Computed values

crystal	case	functional	remark	projectile depth position (t = 82.7 fs) [angstrom]	projectile depth position (t = 124 fs) [angstrom]	projectile depth position (t = 166 fs) [angstrom]
monoclinic HfO2(-111) after fluorination to a coverage of 18.3 F/nm²	one impact of a neutral 35 eV Ar atom, incident along the normal, aimed at a point 0.1 Å from the highest atom, which is F, on a line that passes 0.08 Å from F 1.8 Å above the top and 0.69 Å from Hf at the top, slab at 0 K, depths below the host's highest atom, negative above it	r2SCAN molecular dynamics	one trajectory, not a mean	-2.87	-3.22	-3.57